Simulation summary

PET-OMat-S (machine-learned potential) gives Al6Cu2Ru3Fe (space group I4mm, no. 107) a G_VRH of 89.29 GPa, a VRH Young's modulus of 225.5 GPa, a highest phonon frequency at q = 0 for the cell used in the calculation of 380.4 1/cm, a ΔE_mix vs. P4/mmm Fe2CuAl3 and P4/mmm Ru2CuAl3 of 11.14 meV per atom, a Voigt-Reuss-Hill Poisson ratio ν_VRH of 0.263 and a longitudinal wave velocity of the polycrystalline aggregate of 6.395 km/s. MACE-MPA-0+D3(BJ) (machine-learned potential) predicts that SnInAgTeSe3 (space group P1, no. 1) has a G_VRH of 13.69 GPa, a VRH Young's modulus of 35.98 GPa, a highest phonon frequency at q = 0 for the cell used in the calculation of 212.1 1/cm, a ΔE_mix vs. I-4 AgInSnTe4 and I-4 AgInSnSe4 of 3.944 meV per atom, a Voigt-Reuss-Hill Poisson ratio ν_VRH of 0.314 and a longitudinal wave velocity of the polycrystalline aggregate of 2.957 km/s. DFT (PBEsol) predicts that ZrHfN2O (space group I4mm, no. 107) has a G_VRH of 41.08 GPa, a VRH Young's modulus of 113.7 GPa, an elastic constant C11 of 200.0 GPa, an elastic constant C12 of 139.1 GPa and an elastic constant C13 of 132.1 GPa. MACE-MPA-0+D3(BJ) (machine-learned potential) gives Mo2BaK2O8 (space group R-3m, no. 166) a G_VRH of 13.81 GPa, a VRH Young's modulus of 36.68 GPa, an elastic constant C11 of 45.63 GPa, an elastic constant C12 of 24.61 GPa, an elastic constant C13 of 26.57 GPa and an elastic constant C33 of 84.85 GPa. PET-OMAD-S (machine-learned potential) predicts that ScNbW4 (space group F-43m) has a G_VRH of 88.39 GPa, a VRH Young's modulus of 233.4 GPa, an elastic constant C11 of 317.4 GPa, an elastic constant C12 of 166.4 GPa, an elastic constant C44 of 98.24 GPa and a Voigt-Reuss-Hill Poisson ratio ν_VRH of 0.321. SevenNet-l3i5 (machine-learned potential) gives Nb5Zr2 (space group R-3m, no. 166) (remark: doubtful: it relaxed to a cell whose proportions differ from the given one's by over 8%) a G_VRH of 26.74 GPa, a VRH Young's modulus of 75.21 GPa, an elastic constant C11 of 152.6 GPa, an elastic constant C12 of 114.5 GPa, an elastic constant C13 of 117.0 GPa and an elastic constant C33 of 227.2 GPa. GFN1-xTB (tight binding) predicts that Al2GaAs3 (space group C2221, no. 20) has a G_VRH of 28.61 GPa, a VRH Young's modulus of 74.57 GPa, a Voigt-Reuss-Hill Poisson ratio ν_VRH of 0.303, a Vickers hardness (empirical model) of 4.321 GPa, a longitudinal wave velocity of the polycrystalline aggregate of 4.852 km/s and a transverse elastic wave velocity in the polycrystal of 2.580 km/s. MACE-MPA-0 (machine-learned potential) gives CaSb2SnO6 (space group R3, no. 146) a G_VRH of 18.95 GPa, a VRH Young's modulus of 49.43 GPa, an elastic constant C11 of 103.8 GPa, an elastic constant C12 of 54.43 GPa, an elastic constant C13 of 11.40 GPa and an elastic constant C33 of 54.63 GPa. DFT (PBEsol) gives Ba3B2Hf3O12 (space group P-62m) a G_VRH of 48.45 GPa, a VRH Young's modulus of 130.4 GPa, an elastic constant C11 of 241.4 GPa, an elastic constant C12 of 86.05 GPa and an elastic constant C13 of 88.15 GPa. PET-MAD-S 1.6 (machine-learned potential) predicts that AlCuAgSc (space group F-43m, no. 216) has a G_VRH of 38.46 GPa, a VRH Young's modulus of 101.3 GPa, an elastic constant C11 of 126.3 GPa, an elastic constant C12 of 75.32 GPa, an elastic constant C44 of 50.71 GPa and a Voigt-Reuss-Hill Poisson ratio ν_VRH of 0.317. HSE06 hybrid DFT gives Na2BaPtO4 (space group I-4m2) a G_VRH of 32.28 GPa, a VRH Young's modulus of 83.34 GPa, an elastic constant C11 of 151.5 GPa, an elastic constant C12 of 68.36 GPa, an elastic constant C13 of 28.51 GPa and an elastic constant C33 of 84.99 GPa. PET-OMAD-S+D3(BJ) (machine-learned potential) predicts that LiCaZrAu (space group F-43m) has a G_VRH of 31.10 GPa, a VRH Young's modulus of 82.27 GPa, an elastic constant C11 of 104.5 GPa, an elastic constant C12 of 63.78 GPa, an elastic constant C44 of 41.30 GPa and a Voigt-Reuss-Hill Poisson ratio ν_VRH of 0.323. DFT (PBEsol) gives ordered Cs1.5Li1.5P (space group R-3m, no. 166) a G_VRH of 5.75 GPa, a VRH Young's modulus of 15.50 GPa, an elastic constant C11 of 27.56 GPa, an elastic constant C12 of 9.97 GPa and an elastic constant C13 of 12.67 GPa. MACE-MPA-0 (machine-learned potential) gives GaCuPdHf (space group F-43m, no. 216) a G_VRH of 17.27 GPa, a VRH Young's modulus of 49.75 GPa, an elastic constant C11 of 140.4 GPa, an elastic constant C12 of 136.4 GPa, an elastic constant C44 of 48.38 GPa and a Voigt-Reuss-Hill Poisson ratio ν_VRH of 0.440. DFT (PBEsol) predicts that Ag2HgSnS2Se2 (space group Fmm2) has a G_VRH of 14.22 GPa, a VRH Young's modulus of 39.39 GPa, a Voigt-Reuss-Hill Poisson ratio ν_VRH of 0.385, a longitudinal wave velocity of the polycrystalline aggregate of 3.517 km/s, a transverse elastic wave velocity in the polycrystal of 1.521 km/s and a θ_D^el of 173.6 K. SevenNet-0 (machine-learned potential) gives Al3Ga2Ta (space group P-4m2, no. 115) a G_VRH of 8.19 GPa, a VRH Young's modulus of 23.85 GPa, an elastic constant C11 of 107.4 GPa, an elastic constant C12 of 87.04 GPa, an elastic constant C13 of 67.65 GPa and an elastic constant C33 of 147.0 GPa. DFT (PBEsol) predicts that PdRb2F3Br (space group Amm2, no. 38) has a G_VRH of 9.38 GPa, a VRH Young's modulus of 24.04 GPa, a Voigt-Reuss-Hill Poisson ratio ν_VRH of 0.282, a longitudinal wave velocity of the polycrystalline aggregate of 2.654 km/s and a transverse elastic wave velocity in the polycrystal of 1.463 km/s. CAM-B3LYP predicts that Cs2Na3LiAs2 (space group Pm) has a G_VRH of 6.49 GPa, a VRH Young's modulus of 17.10 GPa, a Voigt-Reuss-Hill Poisson ratio ν_VRH of 0.319, a longitudinal wave velocity of the polycrystalline aggregate of 2.779 km/s, a transverse elastic wave velocity in the polycrystal of 1.434 km/s and a θ_D^el of 150.0 K. MACE-MPA-0 (machine-learned potential) predicts that In3ScO6 (space group R-3) has a G_VRH of 58.75 GPa, a VRH Young's modulus of 155.8 GPa, an elastic constant C11 of 240.4 GPa, an elastic constant C12 of 109.7 GPa, an elastic constant C13 of 114.6 GPa and an elastic constant C33 of 191.4 GPa. PET-OMAD-S (machine-learned potential) gives AuMgRbTe2 (space group Cmme, no. 67) a G_VRH of 5.98 GPa, a VRH Young's modulus of 16.10 GPa, a Voigt-Reuss-Hill Poisson ratio ν_VRH of 0.347, a longitudinal wave velocity of the polycrystalline aggregate of 2.120 km/s, a transverse elastic wave velocity in the polycrystal of 1.027 km/s and a θ_D^el of 107.2 K. MACE-MPA-0 (machine-learned potential) predicts that Ti2MoAlC2 (space group P3m1) has a G_VRH of 111.8 GPa, a VRH Young's modulus of 275.5 GPa, an elastic constant C11 of 364.1 GPa, an elastic constant C12 of 124.4 GPa, an elastic constant C13 of 87.23 GPa and an elastic constant C33 of 251.3 GPa. SevenNet-0 (machine-learned potential) predicts that MoTa5 (space group P-3m1, no. 164) has a G_VRH of 18.75 GPa, a VRH Young's modulus of 54.59 GPa, an elastic constant C11 of 231.4 GPa, an elastic constant C12 of 195.5 GPa, an elastic constant C13 of 190.2 GPa and an elastic constant C33 of 223.8 GPa. DFT (PBEsol) predicts that ZnCd2C3N6 (space group C2/m) has a G_VRH of 27.17 GPa, a VRH Young's modulus of 75.04 GPa, a highest phonon frequency at q = 0 for the cell used in the calculation of 2024 1/cm, a ΔE_mix vs. R-3m CdCN2 and R-3m ZnCN2 of 7.683 meV per atom, a Voigt-Reuss-Hill Poisson ratio ν_VRH of 0.381 and a longitudinal wave velocity of the polycrystalline aggregate of 5.493 km/s. MACE-MPA-0 (machine-learned potential) predicts that LaSrBa10 (space group I4/mmm, no. 139) has a G_VRH of 5.55 GPa, a VRH Young's modulus of 14.59 GPa, an elastic constant C11 of 23.26 GPa, an elastic constant C12 of 4.60 GPa, an elastic constant C13 of 11.66 GPa and an elastic constant C33 of 15.24 GPa.